Calculated properties

clean aluminum (111) surface, ordered monolayer of the thiol C11H25NS (R-SH → RS* + ½ H2, R = 11-aminoundecyl), coverage 3.63 molecules nm⁻², 1 per surface cell | rev-vdW-DF2 (remark: not checked against measurements; a thicker slab binds a little more weakly) | per-molecule reaction energy ΔE_r (from the uncoated surface and gaseous reactant, ΔE_r < 0 favorable) -2.21 eV | energy change per unit area on reaction of the gas with the uncoated surface (negative if energy is released) -8.0 eV/nm²
Sr4Zr3O10 in the Ruddlesden-Popper structure, pseudomorphic (001) layer, equibiaxial strain 0%, crystal symmetry P21/c | r2SCAN+rVV10 (remark: not checked against measurements; the Ruddlesden-Popper cell can't hold tilts that may lower it) | relative contribution of O orbitals to the VB edge 0.96 | Zr contribution to the conduction band minimum 0.85 | Sr contribution to the conduction band minimum 0.09 | O contribution to the conduction band minimum 0.05
the reaction MoCp2* → Mo(cyclo[CCHCHCHCH])(Cp)* + H* on Mo/Si-terminated tetragonal MoSi2(110) | r2SCAN+rVV10//rev-vdW-DF2 (remark: this method puts whole depositions too far uphill; an adsorbate's ring lies on the surface, and has nearly left its metal) | reaction energy for separately adsorbed reactants and products -0.21 eV
a-GaZnO (Ga:Zn = 1:2), O atom (bonded to 1 Ga and 2 Zn at 1.81 to 1.90 Å) (the lower in coupling of 2 such), defect-free, melt-quenched sample 7 | LAK on r2SCAN geometries (remark: such values missed their lab check; a learned potential made the glass) | ¹⁷O quadrupolar coupling constant C_Q 4.49 MHz
substrate-free cubic CeO2 film (Fm-3m fluorite phase, (110) orientation, 8 cation layers), NH3 coverage of 2 per 42 Å² on each side | one-shot HSE06 on r2SCAN+rVV10 orbitals and geometries (remark: not checked against measurements; sensitive to the arrangement of H) | ΔIP vs. bare film (bulk VBM reference, mean of both surfaces) -1.05 eV
molecular N2 at an interstitial site in a-In-Ga-O (In:Ga atomic ratio 1:1), void-adjacent site where it sits as molecular N2 in charge state 0, neither N bonded to a metal, E_F at the CBM, relative to N2 gas | DD-PBE0 (remark: a learned potential made the glass; not checked against measurements; without dispersion; one site in one model; includes a lasting rearrangement of the glass) | formation energy in charge state 0 1.27 eV
transfer of one hydrogen atom from CH3CH(CH3)OH* to the surface, leaving CH3C(CH3)OH*, on Rh(111) initially covered with 1.9 Cp rings/nm², A = 1.57 nm² | harmonic transition-state theory on r2SCAN+rVV10//rev-vdW-DF2 (remark: the same calculation in rev-vdW-DF2 missed its lab check on clean surfaces' barriers; the slab's lower magnetic state isn't used; may be too fast, as any rise to the separated fragments isn't counted) | log10 k_f(200 °C) in s⁻¹ 6.2 | log10 k_f(300 °C) in s⁻¹ 7.4 | log10 k_f(400 °C) in s⁻¹ 8.3
(V_O + 2H) defect near the interface of Al2O3 with the GaN(0001) substrate, Ga-face (0001) GaN/a-Al2O3 interface 1, 1.1 Å into the Al2O3 | DFT-HSE06 (remark: one site in one model) | spin-only total magnetic moment of the supercell, charge state +2 0.00 μ_B
interstitial H near the interface of SiO2 on the polar faces of Al0.25Ga0.75N, 1.5 Å inside a-SiO2, from interface 1, the metal face (0001) of Al0.25Ga0.75N against SiO2, bonded to 1 O in the +1 charge state and to 1 Ga in the -1 state | TASK (remark: one site in one model; a metastable level in HSE06; the H stays a proton, with its electrons on the stack's own atoms; the same calculation in HSE06 missed its lab check) | +1/0 CTL relative to the Al0.25Ga0.75N VBM 3.24 eV | 0/-1 CTL relative to the Al0.25Ga0.75N VBM 0.98 eV
fluorinated m-HfO2(-111) slab with 18.3 F atoms per nm² of surface, intact adsorbed InMe3, adsorbate coverage of 0.76 per nm² | r2SCAN on r2SCAN+rVV10 geometries (remark: the surface is metastable, as it has a lower form; partly dissociated, with a bond stretched by over 18%; at best metastable, as a reacted form is lower; a bond of the surface opens) | adsorption-induced vacuum level shift ΔE_vac (relative to the surface without adsorbate) -1.35 eV
B-ditantalum pentoxide, Fe substituting for Ta (FeTa) | DD-RSH-CAM | d_NN(Fe–O) at q = -3 1.97 Å | Δr(Fe) from the lattice site, q = -3 0.05 Å
sphalerite-structure AlN:(Mg,Hf) with 12.5 at.% Mg and 12.5 at.% Hf relative to all cations, relaxed lattice parameters and positions (zero stress), one Al36Mg6Hf6N48 SQS, no configurational averaging | DFT-r2SCAN (remark: not checked against measurements) | total energy relative to the wurtzite structure 113.4 meV per formula unit
a-InGaO (In:Ga = 1:2), O atom (bonded to 3 Ga; 2.83 Å from the defect) at an O vacancy holding two H (charge 0; as two H on metals; the missing O was bonded to 3 Ga; nearest metals Ga at 1.9 Å, Ga at 2.3 Å, Ga at 2.7 Å, Ga at 3.0 Å and Ga at 3.3 Å) | HSE06 on r2SCAN geometries (remark: such values missed their lab check; a learned potential made the glass; includes a lasting rearrangement of the glass) | ¹⁷O quadrupolar coupling constant C_Q 5.62 MHz
rutile germanium(IV) oxide, migration of the Zr_Ge–V_Ge pair, path: the lowest for long-range travel along one line, charge -4 | DFT-HSE06 (remark: a rival form or path lies close; not checked against measurements) | ΔV_m (> 0 if the migration barrier rises under compression) 1.3 Å³ | strain derivative of the migration barrier for biaxial strain in the (001) plane (tensile positive) 102 meV/% | min. dE_m/dε over orientations (uniaxial stress ∥ [100], tensile ε > 0) -18 meV/% | maximum strain derivative of the migration barrier over orientations, uniaxial stress along [100] (tensile strain positive) 75 meV/%
elemental tantalum in #136 | DFT-r2SCAN | bulk modulus B (uniform strain, no internal relaxation) 206 GPa
SiH3CH3(ads) → SiH2CH3(ads) + H(ads) over EtCp-precovered (1.9 per nm²) Ni/Si-terminated NiSi(111), A = 1.54 nm² | r2SCAN+rVV10//rev-vdW-DF2 (remark: the same calculation in rev-vdW-DF2 missed its lab check on clean surfaces' barriers; any barrier to entering the layer is left out; no saddle was found on the path) | E_max of the proposed path vs. gas-phase reactant -0.41 eV
antipolar orthorhombic (Pbca) HfO2 co-doped with 6.25 cat.% Al and 3.12 cat.% Mo, relaxed lattice parameters and positions (zero stress), one Hf29Al2MoO64 SQS, no configurational averaging | HSE06 on r2SCAN+rVV10 geometries (remark: not checked against measurements) | highest occupied level relative to that of the polar Pca2_1 phase, aligned at the anions -0.10 eV | conduction band edge relative to that of the polar Pca21 phase, with levels aligned at the anions 0.00 eV
ZB AlN containing 4.17% neodymium (cation basis), relaxed lattice parameters and positions (zero stress), one Al46Nd2N48 SQS, no configurational averaging | r2SCAN+rVV10 (remark: not checked against measurements) | total energy relative to the wurtzite structure 53.7 meV per formula unit
amorphous In2O3 (a-In2O3), O atom (of a hydroxyl; neighbours In at 2.23 Å (which has 5 O), In at 2.31 Å (5 O), In at 2.38 Å (5 O); H at 0.980 Å; 0.98 Å from the defect) at interstitial H (charge +1; as a hydroxyl; nearest metals In at 2.6 Å, In at 2.7 Å, In at 2.8 Å, In at 2.9 Å and In at 2.9 Å) | r2SCAN with half a core hole (remark: such values missed their lab check; a learned potential made the glass) | E_onset(with defect) − E_onset(without defect) for the same atom's O K-edge absorption 2.44 eV | O K-edge XANES centroid shift (same atom, with defect minus without) 1.53 eV
second intermediate in the aqueous cleavage of the Si-O bond of Si(OH)3-OH by H3PO4, 6 further explicit waters, etchant at 1 mol/L, associative path; at this point: adduct | ωB97M-V/SMD//B3LYP-D4 | WBI of the Si–O bond to the leaving group 0.40 | central Si atomic charge (IAO) 1.88 e | IAO partial charge of the leaving oxygen atom -0.71 e
amorphous Ga2O3, O atom (neighbours Ga at 1.82 Å (which has 4 O), Ga at 1.87 Å (4 O), Ga at 2.11 Å (6 O)), defect-free, quenched sample 5, 1 eV broadening, energy scale calibrated to ZnO's measured peak | r2SCAN with a full core hole (remark: not checked against measurements; a learned potential made the glass) | σ_peak (O K-edge absorption, 1st of 2 peaks) 1.34 Mb | peak absorption cross section at the oxygen K edge (2nd peak out of 2) 0.79 Mb
amorphous 2:1:3 indium-gallium-zinc oxide, In atom (bonded to 5 O; 3.05 Å from the defect) at an O vacancy (charge +2; the missing O was bonded to 2 In and 1 Zn; nearest metals Zn at 2.3 Å, In at 2.3 Å, In at 2.8 Å, In at 3.1 Å and In at 3.2 Å) | LAK on r2SCAN geometries (remark: such values missed their lab check, which had only other elements; a learned potential made the glass) | C_Q(¹¹⁵In) 274 MHz
model 2 of an amorphous SiO2 film on amorphous InGaZnO4, O vacancy with added H (charge +3; 2.4 Å into the amorphous InGaZnO4 from the interface; nearest its centre are H at 0.0 Å, O at 1.0 Å and O at 1.9 Å) in a stack | PBEsol on HSE06 geometries (remark: atoms' shifts narrowly missed their lab check; one small model of the interface; includes a wider rearrangement of the stack; an unsure alignment; atoms move off their sites; the passivant doesn't stay bonded at the defect) | defect-induced initial-state O 1s binding-energy shift for one atom 3.4 Å from the defect center (3rd highest value among 3 site types at that distance) 0.35 eV | defect-induced O 1s core-level binding energy shift (initial-state approximation, single atom at 3.4 Å from the defect centre, 2nd highest in value of 3 groups there) 1.33 eV | defect-induced ΔE_B(O 1s) (initial state, one atom 3.4 Å from the defect center, highest of 3 distinct values there) 1.39 eV | defect-induced initial-state O 1s core-level shift for one atom 3.5 Å from the defect center 0.64 eV
Al7 B1 N8 in #8, Pd substituting for B (PdB), ordered alloy, elemental reference states for all atomic chemical potentials | DFT-HSE06 (remark: a hybrid suits this metal reservoir poorly; not checked against measurements) | ΔE_f(q = -3) with the Fermi energy at the VBM 12.71 eV